{"compound": "SnHgS2(11-20) surface", "space_group": "P-3m1", "system": "3.6 Å film", "method": "r²SCAN", "electron affinity [eV]": 3.67}
{"compound": "SnSSe", "space_group": "Pm", "system": "substitutional I impurity at the S site (I_S) (site 2 of 4), 25% I", "method": "DFT-LDA", "calculated gap between filled and empty levels [eV]": 0.000}
{"compound": "Y2NiGe6(010) surface", "space_group": "Amm2", "system": "7.9 Å film", "method": "GGA-PBEsol", "work function [eV]": 4.17}
{"compound": "In5GaP6", "space_group": "C2", "system": "neutral P vacancy (V_P) (site 1 of 3), 36-atom cell", "method": "DD-RSH-CAM", "net spin moment of the cell [μB]": 1, "largest spin moment on one atom [μB]": 0.062}
{"compound": "Ba3Zn2P4(010) surface", "space_group": "C2/m", "system": "8.6 Å film", "method": "r²SCAN", "ionization energy [eV]": 2.76}
{"compound": "PtNiAl3", "space_group": "P3m1", "method": "TPSS", "density of states within about 0.4 eV of the Fermi level [states/eV per atom]": 0.237}
{"compound": "Mg5TiIr6(001) surface", "space_group": "Immm", "system": "13.0 Å film", "method": "HSE", "work function [eV]": 4.11}
{"compound": "Sc3As2(010) surface", "space_group": "Pnma", "system": "7.7 Å film", "method": "r2SCAN+D3(BJ)", "work function [eV]": 3.50}
{"compound": "Co4CuGa5", "space_group": "P4/mmm", "method": "GGA-PBEsol", "bulk modulus [GPa]": 176}
{"compound": "PtTe", "space_group": "R-3m", "system": "substitutional Zn impurity at the Pt site (Zn_Pt), 1 in 14", "method": "DFT-LDA", "remark": "doubtful: it includes the strain energy of another functional's geometry", "substitution energy [eV]": 0.70}
{"compound": "Ti8Al", "space_group": "I4/mmm", "system": "Hf substituting for Ti (next to 2 Al and 10 Ti), 1 in 24", "method": "r²SCAN", "lattice constant a [Å]": 8.800, "lattice constant c [Å]": 4.005, "mean distance from the doped site to its 12 nearest neighbours [Å]": 2.928, "change in volume per atom [%]": 1.099}
{"compound": "Ca2MgV2O8", "space_group": "R-3m", "method": "SevenNet-l3i5 (machine-learned potential)", "volume [Å³/atom]": 13.1}
{"compound": "Hf3SSe3Te2", "space_group": "Cm", "method": "HSE03", "calculated band gap [eV]": 0.28}
{"compound": "silicon(IV) oxide", "space_group": "Im-3m", "system": "neutral O vacancy (V_O) (site 1 of 2), 24-atom cell", "method": "vdW-DF2", "calculated widest gap near the Fermi level [eV]": 4.497, "calculated gap between filled and empty levels [eV]": 4.497, "experiment": "undoped SiO2 (phase not stated): band gap = 9.0 eV (300 K)"}
{"compound": "scheelite-type strontium molybdate(VI)", "method": "mTASK", "calculated widest gap near the Fermi level [eV]": 5.096, "calculated gap between filled and empty levels [eV]": 5.096}
{"compound": "L12 ZrAl3", "space_group": "Pm-3m", "system": "neutral Zr-on-Al antisite, 32-atom cell", "method": "N12", "density of states within about 0.4 eV of the Fermi level [states/eV per atom]": 0.422}
{"compound": "In2CrTeO8", "space_group": "Cmmm", "system": "N substituting for O (next to 1 Cr), 1 in 16", "method": "r²SCAN", "net spin moment of the cell [μB]": 3, "largest spin moment on one atom [μB]": 1.834}
{"compound": "Cu3Al", "space_group": "I4/mmm", "system": "Pd substituting for Cu (site 2 of 2), 6.67% Pd", "method": "r2SCAN+rVV10", "density of states within about 0.4 eV of the Fermi level [states/eV per atom]": 0.295}
{"compound": "LaPd2Al4Si", "space_group": "P4/nmm", "system": "substitutional Sn impurity at the Si site (Sn_Si), 1 in 4", "method": "GGA-PBEsol", "density of states within about 0.4 eV of the Fermi level [states/eV per atom]": 0.364}
{"compound": "Ba2CuWO6", "space_group": "I4/mmm", "method": "r²SCAN", "largest spin moment on one atom [μB]": 0.711}
{"compound": "Mn2SnS4", "space_group": "Cmmm", "system": "substitutional Br impurity at the S site (Br_S) (5-fold site), 1 in 16", "method": "GGA-PBEsol", "substitution energy [eV]": 0.03}
{"compound": "Ta2CN", "space_group": "P3m1", "method": "PET-MAD-S 1.6 (machine-learned potential)", "volume [Å³/atom]": 13.5}
{"compound": "CoAlGe(100) surface", "space_group": "P4/nmm", "system": "5.8 Å film", "method": "SOGGA", "density of states within about 0.2 eV of the Fermi level [states/eV per atom]": 0.806, "spin polarisation near the Fermi level [%]": -16.20, "largest spin moment on one atom [μB]": 0.226}
{"compound": "W2Ni3IrCo2", "space_group": "Pm", "method": "r²SCAN", "remark": "doubtful: the cells may be in different spin or electronic states, so their differences needn't come from the stated change", "formation energy [eV/atom]": -0.02}
{"compound": "ordered CdS0.2Se0.6Te0.2", "space_group": "R3m", "method": "PBEsol+D3", "remark": "doubtful: it includes the strain energy of another functional's geometry", "formation energy [eV/atom]": -0.48}
{"compound": "RhCo2Ni2Al5(110) surface", "space_group": "P4/mmm", "system": "6.1 Å film", "method": "r²SCAN", "mean distance to the nearest neighbour [Å]": 2.444, "distance between the film's outermost nuclei [Å]": 4.237, "shortest distance between two atoms [Å]": 2.372}
{"compound": "LiMnSb", "space_group": "P4/nmm", "system": "neutral Sb self-interstitial (Sb_i), 24-atom cell", "method": "HSE", "remark": "doubtful", "net spin moment of the cell [μB]": 1}
{"compound": "ordered MoSe1.5Te0.5", "space_group": "Pm", "system": "isolated sheet, 1 layer", "method": "r2SCAN+D3(BJ)", "cleavage energy [J/m2]": 0.41}
{"compound": "IrRhCoAl3", "space_group": "P4mm", "system": "substitutional Pt impurity at the Ir site (Pt_Ir), 1 in 4", "method": "r²SCAN", "lattice constant a [Å]": 2.944, "lattice constant c [Å]": 8.845, "mean distance from the doped site to its 14 nearest neighbours [Å]": 2.762, "change in volume per atom [%]": 0.721}
{"compound": "titanium trialuminide", "space_group": "I4/mmm", "system": "substitutional vanadium impurity at the Ti site (site 1 of 2), 12.5% V", "method": "GGA-PBEsol", "density of states within about 0.4 eV of the Fermi level [states/eV per atom]": 0.403}
{"compound": "ordered SnS0.2Se0.8", "space_group": "I4/mmm", "method": "DFT-LDA", "remark": "doubtful: it includes the strain energy of another functional's geometry", "formation energy [eV/atom]": -0.50}
{"compound": "gallium(III) fluoride", "space_group": "Cmcm", "system": "neutral F vacancy (V_F) (site 2 of 4), 24-atom cell", "method": "DFT-LDA", "remark": "doubtful: the moment doesn't fit the electron count, so bands are partly filled on this k-mesh", "net spin moment of the cell [μB]": 0.625, "largest spin moment on one atom [μB]": 0.085}